Simulation summary

Calculations on an O atom (bonded to 1 Si at 1.66 Å and 3 Mo at 2.20 to 2.33 Å; 3.7 Å from the defect's centre; 1.7 Å into the amorphous SiO2 from the electrode's outer plane) at interstitial C (0.3 Å outside the electrode's outer plane) in a stack of a-SiO2 between two Mo(110) contacts (1.8 extra O/nm²) with r2SCAN ΔSCF (remark: atoms' shifts narrowly missed their lab check; one small model of the interface; the stack has a lower, rebuilt form; the shift's zero is unsure by a few tenths of an eV) yield an EB(O 1s) − ⟨EB⟩(O 1s in defect-free amorphous SiO2, 3–5.5 Å from the metal) of -0.62 eV.

With r2SCAN + T-matrix and Boltzmann transport, we obtain for an interstitial iron atom in B3 AlSb (charge state +1, 3 unpaired electrons, free-carrier scattering neglected, defect concentration 1 × 10²⁰ cm⁻³) (remark: this method missed its lab check on dopants that give free carriers; the defect's scattering is probably a little low; leaves out scattering by the defect's spin or reorientation) a lattice thermal conductivity at 300 K with a boundary scattering length of 20 nm of 4.82 W/m·K, a lattice thermal conductivity at 300 K with a boundary scattering length of 100 nm of 10.8 W/m·K and a lattice thermal conductivity at 300 K with a boundary scattering length of 1000 nm of 20.7 W/m·K.